DFT results

crystal & space group & system & method & bulk modulus [GPa] & experiment \\
\hline
HfSnPt2S8 & C2/m & - & PET-OMat-S (machine-learned potential) & 42 & - \\
SbSe$_{3}$ & P4/mmm & using the AgSe$_{3}$ cell parameters & DFT-PBE & 74 & - \\
Li6O2ClBr & P4/mmm & - & DFT-PBEsol & 54 & - \\
fcc copper & - & - & DFT-PBE & 140 & bulk modulus 140 GPa (fcc) \\